Calculated properties

compound  system  theory  remark  ²H QCC (C_Q) [MHz]  quadrupole asymmetry parameter η
amorphous In-Ga oxide (In:Ga = 1:2)  H atom (neighbours Ga at 1.62 Å (which has 5 O), In at 2.07 Å (5 O); nearest O at 2.32 and 2.38 Å) at interstitial H (charge -1; as H on metal; nearest metals Ga at 1.6 Å, In at 2.1 Å, Ga at 2.8 Å, Ga at 2.8 Å and Ga at 2.8 Å)  r²SCAN  such values missed their lab check, which had only other elements; a learned potential made the glass; usually not the lowest form at this charge  0.053  0.49
amorphous indium gallium oxide with an atomic In:Ga ratio of 3:1  H atom (neighbours Ga at 1.65 Å (which has 3 O), In at 1.93 Å (4 O); nearest O at 2.46 and 2.48 Å) at an O vacancy with one H 3.7 Å away (charge -1; as H on metal; the missing O was bonded to 2 In and 1 Ga; the metals nearest to the vacant site are In at 2.0 Å, In at 2.0 Å, In at 3.4 Å, In at 3.4 Å and In at 3.5 Å)  r²SCAN  such values missed their lab check, which had only other elements; a learned potential made the glass; metals trap two of the electrons, and in HSE06 such forms are almost never as stable as charge +1  0.080  0.13
amorphous InGaZnO4 (cooled at 270 K/ps)  H atom (neighbours Ga at 1.51 Å (which has 3 O); nearest O at 2.24 and 2.64 Å) at an O vacancy with one H 4.0 Å away (charge -1; as H on metal; the missing O was bonded to 2 In and 1 Ga; the metals nearest to the vacant site are Zn at 1.7 Å, In at 2.0 Å, In at 2.5 Å, Zn at 3.0 Å and Ga at 3.5 Å)  HSE06 on r²SCAN geometries  such values missed their lab check, which had only other elements; a learned potential made the glass; it may ionize in a larger cell; metals trap two of the electrons, and in HSE06 such forms are almost never as stable as charge +1  0.096  0.05
amorphous oxide with a metal composition of In:Ga:Zn = 1:4:1  H atom (neighbours Ga at 1.61 Å (which has 3 O), Ga at 2.05 Å (4 O); nearest O at 2.51 and 2.55 Å) at an O vacancy holding two H (charge +2; as one H on metal and a hydroxyl; the missing O was bonded to 2 Ga and 1 Zn; nearest metals Ga at 1.8 Å, Ga at 1.9 Å, Zn at 2.6 Å, Ga at 2.9 Å and Ga at 3.7 Å)  HSE06 on r²SCAN geometries  such values missed their lab check, which had only other elements; a learned potential made the glass  0.082  0.03
amorphous In2O3  H atom (of a hydroxyl; nearest O at 0.976 and 1.90 Å; its O has In at 2.19 Å (which has 6 O), In at 2.32 Å (6 O), In at 2.43 Å (7 O)) at interstitial H (charge +1; as a hydroxyl; nearest metals In at 2.4 Å, In at 2.7 Å, In at 2.7 Å, In at 2.8 Å and In at 2.8 Å)  r²SCAN  such values missed their lab check, which had only other elements; a learned potential made the glass  0.261  0.03
amorphous gallium zinc oxide with an atomic Ga:Zn ratio of 1:1  H atom (neighbours Ga at 1.59 Å (which has 4 O), Zn at 1.81 Å (3 O); nearest O at 2.74 and 2.75 Å; H at 2.20 Å) at an O vacancy holding two H (charge 0; as two H on metals; the missing O was bonded to 2 Ga and 1 Zn; nearest metals Ga at 1.8 Å, Ga at 2.1 Å, Zn at 2.1 Å, Ga at 3.5 Å and Zn at 3.7 Å)  HSE06 on r²SCAN geometries  such values missed their lab check, which had only other elements; a learned potential made the glass  0.100  0.05
amorphous oxide with a metal composition of In:Ga:Zn = 10:1:1  H atom (neighbours In at 1.76 Å (which has 4 O), In at 2.25 Å (3 O); nearest O at 2.38 and 2.63 Å) at an O vacancy with one H 2.3 Å away (charge -1; as H on metal; the missing O was bonded to 3 In; the metals nearest to the vacant site are In at 1.5 Å, In at 1.9 Å, In at 2.3 Å, In at 3.1 Å and In at 3.5 Å)  HSE06 on r²SCAN geometries  such values missed their lab check, which had only other elements; a learned potential made the glass; it may ionize in a larger cell; metals trap two of the electrons, and in HSE06 such forms are almost never as stable as charge +1  0.049  0.21